Q: What does DFT (r2SCAN) give for Si_P in Mg3Pb3P2TeO14 (P321) (1 in every 4 substituted)?
A: The unit cell dimension a is 8.418 Å, the c lattice constant is 5.212 Å, the average distance from the dopant site to its 4 nearest neighbors is 1.633 Å and the relative change in mean atomic volume is -0.278 %.

Task: estimate the DFT (PBEsol) result for ScHfIr2 (I4/mmm).
Answer: formation enthalpy -1.0 eV atom⁻¹

Task: estimate the DFT (PBEsol) result for Nb3MoCo8 (P3m1).
Answer: bulk modulus K 254 GPa

Q: What does r2SCAN+SOC give for Zr2MoGe6 (C222)?
A: The calculated energy gap is 0.0 eV.

Q: What does DFT (r2SCAN) give for Co substituting for Cu in AgCu4 (C2/m) (1 in 24)?
A: The DOS near EF (about ±0.4 eV) is 0.285 states/eV per atom, the spin polarisation near the Fermi level is -5.90 %, the total spin magnetic moment of the cell is 1.929 Bohr magnetons and the largest on-site spin moment is 1.948 Bohr magnetons.

Task: estimate the DFT (r2SCAN) result for ZrGaAl (Pnma).
Answer: unit cell dimension a 6.648 Å, b lattice parameter 4.020 Å and c lattice constant 7.908 Å

Q: What does hybrid DFT (HSE06) give for HfPd2Ag(110) (P4/mmm) (slab thickness = 9.6 Å)?
A: The DOS near EF (about ±0.2 eV) is 0.364 states/eV per atom.

Task: estimate the r2SCAN+D4 result for CdHg4Se2Te3(100) (I-4m2) (slab thickness = 6.8 Å).
Answer: VBM depth below vacuum 5.2 eV